Computed values

formula	space group	theory	result
Ga2AuPd2	P4/mbm	DFT (r2SCAN)	Fermi-level density of states g(EF) in the presence of SOC 0.30 per eV per atom
YPdPtSi2	P4/nmm	DFT (r2SCAN)	Fermi-level density of states g(EF) in the presence of SOC 0.42 per eV per atom
AlCuHf	Imm2	DFT (r2SCAN)	Fermi-level density of states g(EF) in the presence of SOC 0.49 per eV per atom; SOC-corrected cohesive energy 4.89 eV/atom
thorium tetraboride	P4/mbm	DFT (r2SCAN)	Fermi-level density of states g(EF) in the presence of SOC 0.20 per eV per atom
Hg5Sb2Br5	P-1	r2SCAN+rVV10	Fermi-level density of states g(EF) in the presence of SOC 0.12 per eV per atom
Ca4RuIr2	C2/m	DFT (r2SCAN)	Fermi-level density of states g(EF) in the presence of SOC 0.27 per eV per atom; SOC-corrected cohesive energy 4.19 eV/atom
GaPt3Pd4	C2/m	DFT (r2SCAN)	Fermi-level density of states g(EF) in the presence of SOC 1.09 per eV per atom
Zn6Au5Pd	Immm	DFT (r2SCAN)	Fermi-level density of states g(EF) in the presence of SOC 0.25 per eV per atom
AlAuCa	Pnma	DFT (r2SCAN)	Fermi-level density of states g(EF) in the presence of SOC 0.36 per eV per atom
La6GeSb2S3	C2/m	r2SCAN+rVV10	Fermi-level density of states g(EF) in the presence of SOC 0.37 per eV per atom
AuPd5Y2	Pbam	DFT (r2SCAN)	Fermi-level density of states g(EF) in the presence of SOC 0.18 per eV per atom
Ba8As5Te	I-4	r2SCAN+rVV10	Fermi-level density of states g(EF) in the presence of SOC 0.68 per eV per atom
Tl2Po5	C2/m	r2SCAN+rVV10	Fermi-level density of states g(EF) in the presence of SOC 0.40 per eV per atom
BiPd2Ba	Pmmn	r2SCAN+rVV10	Fermi-level density of states g(EF) in the presence of SOC 0.48 per eV per atom
Al2Cu2Ni2VHf	P-4m2	DFT (r2SCAN)	Fermi-level density of states g(EF) in the presence of SOC 0.29 per eV per atom; SOC-corrected cohesive energy 4.72 eV/atom
TaNb8	I4/mmm	DFT (r2SCAN)	Fermi-level density of states g(EF) in the presence of SOC 1.40 per eV per atom; SOC-corrected cohesive energy 6.48 eV/atom
ZnPtPdMn	I-4m2	DFT (r2SCAN)	Fermi-level density of states g(EF) in the presence of SOC 0.16 per eV per atom
In3PdIrTi3	P-6	DFT (r2SCAN)	Fermi-level density of states g(EF) in the presence of SOC 0.54 per eV per atom
In2PdIrMg4	P-6m2	DFT (r2SCAN)	Fermi-level density of states g(EF) in the presence of SOC 0.50 per eV per atom
PtNi2La	R-3m	DFT (r2SCAN)	Fermi-level density of states g(EF) in the presence of SOC 0.74 per eV per atom; SOC-corrected cohesive energy 5.06 eV/atom
HfZrCoNi	F-43m	DFT (r2SCAN)	Fermi-level density of states g(EF) in the presence of SOC 0.75 per eV per atom; SOC-corrected cohesive energy 5.54 eV/atom
Zn2Pt8Nb	C2/m	DFT (r2SCAN)	Fermi-level density of states g(EF) in the presence of SOC 0.69 per eV per atom; SOC-corrected cohesive energy 5.05 eV/atom
PtRh3Y2Si4	P-4m2	DFT (r2SCAN)	Fermi-level density of states g(EF) in the presence of SOC 0.38 per eV per atom; SOC-corrected cohesive energy 5.89 eV/atom
Y6Rh2Bi	Immm	DFT (r2SCAN)	Fermi-level density of states g(EF) in the presence of SOC 0.72 per eV per atom
SnCu4Ti	F-43m	DFT (r2SCAN)	Fermi-level density of states g(EF) in the presence of SOC 0.37 per eV per atom
PtRhSr4	C2/c	DFT (r2SCAN)	Fermi-level density of states g(EF) in the presence of SOC 0.44 per eV per atom
Zn3Pt2RhZr2Y	Amm2	DFT (r2SCAN)	Fermi-level density of states g(EF) in the presence of SOC 0.73 per eV per atom; SOC-corrected cohesive energy 4.75 eV/atom
AuPd6Ti2	C2/m	DFT (r2SCAN)	Fermi-level density of states g(EF) in the presence of SOC 0.76 per eV per atom
Ir6Ru2Fe	C2/m	DFT (r2SCAN)	Fermi-level density of states g(EF) in the presence of SOC 0.92 per eV per atom; SOC-corrected cohesive energy 6.16 eV/atom
Pt2MoV	P4/mmm	DFT (r2SCAN)	Fermi-level density of states g(EF) in the presence of SOC 0.69 per eV per atom
Ag3Au8Zn2	Cmmm	DFT (r2SCAN)	Fermi-level density of states g(EF) in the presence of SOC 0.23 per eV per atom
Ir6RhW5	Immm	DFT (r2SCAN)	Fermi-level density of states g(EF) in the presence of SOC 0.51 per eV per atom; SOC-corrected cohesive energy 7.07 eV/atom